Computed values

* AlZn2AuSr in Imm2, #44, (001) surface, Zn termination above ZnAl and, on the other side, Sr termination above Au: r2SCAN surface energy γ̄ (mean of top and bottom surfaces) 1.00 J m-2, average tensile surface stress (τ11 + τ22)/2 0.5 N/m
* ZnO, Vac_Zn-N_O pair: HSE06 (remark: N_O–v_Zn(+3) can rearrange into a lower defect; N_O–v_Zn can rearrange into a lower defect) metastable E(3+/2+) - E_VBM 1.33 eV, metastable E_CBM - E(3+/2+) 1.20 eV
* cubic Y2O3 in Ia-3, Si on Y's site next to a vacancy of O: HSE06 E(-/3-) - E_VBM 5.11 eV, E_CBM - E(-/3-) 0.55 eV
* Al2Ca5P6 in Pbam, #55, Vac_Ca center, Wyckoff position 4g (0.18, 0.51, 0), chemical potential limit giving the lowest defect formation energy: r²SCAN with HSE06 band edges (remark: further charges may be stable) defect formation energy of the -2 charge state for EF at the valence band edge 2.76 eV
* Ca(OH)Cl in P63mc, O on Cl's site: r²SCAN with HSE06 band edges (remark: further charges may be stable) acceptor ionization energy (0/-) 2.35 eV, E_CBM - E(0/-) 4.55 eV
* D019 Mn3Ge, (0001) surface, Mn3Ge termination above Mn3Ge: r2SCAN γ_surf 1.26 J m-2
* BiYO4 in P2/c, #13, neutral Vac_Y center, Y-rich limit: r2SCAN formation energy E_f 14.24 eV
* Sr3AlSb3 in Cmce, interstitial Sb: r²SCAN+rVV10 with HSE06 band edges E(+/-) - E_VBM 0.63 eV, E_CBM - E(+/-) 0.40 eV
* YBiP2O8 in I-4m2, #119, self-trapped hole (STH): r2SCAN self-trapping energy 0.34 eV, level position above the VBM 1.34 eV, energy cost of the lattice distortion 1.00 eV
* ordered Hg0.5Cd0.5O in R-3m, #166, Hg_Cd center: r²SCAN with HSE06 band edges E(+/0) - E_VBM 0.34 eV, donor ionization energy (+/0) 1.58 eV
* TiNi4GeO8 in F-43m, #216, (111) surface, a half-occupied layer of Ni termination above 4 O and Ge, from the bulk band edges: r²SCAN+U VBM depth below vacuum 4.91 eV
* La6P2Te3S in C2/m, (100) surface, ending in La over PTe, La, La and PTe: r²SCAN+rVV10 work function 2.89 eV
* FeAs4 in C222_1, #20, C_As center, 8c site (0.22, 0.48, 0.7), most favorable growth conditions for this defect: r²SCAN with HSE06 band edges ΔHf (EF = E_VBM + Eg/2) 2.96 eV
* pyrochlore Ir2Ca2O7, (110) surface, 2 O termination above CaIr: r2SCAN work function 4.90 eV
* MnZnS2 in P3m1, #156, (11-20) surface, MnZnS2 termination above MnZnS2, from the bulk band edges: r2SCAN VBM depth below vacuum 5.97 eV
* PdCuSbS3 in P2_12_12_1, #19, vanadium replacing copper: HSE06 (remark: further charges may be stable) E(2+/+) - E_VBM 0.52 eV, E_CBM - E(2+/+) 0.83 eV
* Mg2NbN3 in C2/c, Li on Mg's site: DD-RSH-CAM acceptor ionization energy (0/-) 0.02 eV, E_CBM - E(0/-) 2.78 eV
* Cs3HgBr5 in Pnma, (001) surface, ending in Br over Cs: r²SCAN+rVV10 direction-averaged surface stress (tensile positive) 0.1 N/m
* In2BP3O12 in P6_3/m, #176, (10-12) surface, O (out of InO) termination above a half-occupied layer of O, a half-occupied layer of O, a half-occupied layer of O, a half-occupied layer of O, P, P, In (out of InO) and 2 O, from the bulk band edges: HSE06 VBM depth below vacuum 10.54 eV
* ordered Ga0.75Al0.25N in P-43m, #215, C_N center: r²SCAN with HSE06 band edges (remark: further charges may be stable) ZPL of the conduction-band-to-defect transition (initial charge state 0) 2.36 eV, Franck–Condon shift for electron capture at charge 0 0.51 eV, average phonon energy ⟨ħω⟩ for electron trapping at a defect of charge 0 71 meV, Huang–Rhys factor S (lower bound, electron capture, q = 0) 7.2, classical energy barrier to non-radiative electron capture by the defect in charge state 0 1.66 eV, luminescence peak if a centre of charge 0 captures an electron radiatively 1.84 eV
* Ca6ZrSe8 in Fm-3m, (110) surface, ending in half a plane of Se over half a plane of Ca, half a plane of Se and Ca2ZrSe4, from the bulk band edges: r²SCAN+rVV10 E_vac − E_CBM 3.17 eV
* Tl5Se2I in I4/mcm, #140, (101) surface, a half-occupied layer of Tl termination above Se, from the bulk band edges: HSE06 E_vac − E_CBM 3.11 eV
* Mn4NiO8 in C2/m, #12, (100) surface, O termination above NiMn2O2, from the bulk band edges: r²SCAN+U E_vac − E_CBM 4.27 eV
* Hf0.5Ti0.5 in P6_3/mmc, #194, random mixed crystal: r2SCAN energy of mixing 38.2 meV/atom, interaction parameter of mixing Ω_mix 0.153 eV per shared site, theoretical density 9.46 g cm⁻³, (V − V_Vegard)/V_Vegard 0.7 %